Computed values

DFT (PBEsol) predicts that NpPd2Si2 (I4/mmm) (+3.6% biaxial strain in the (110) plane) (remark: not the ground state) has a density of electronic states g(E) within roughly 0.2 eV on either side of the Fermi level of 1.677 states/eV per atom, a spin polarisation near the Fermi level of 69.00 %, an elastic strain energy of 26.28 meV atom⁻¹ and a mean in-plane normal stress in the tension-positive convention of 7.801 GPa.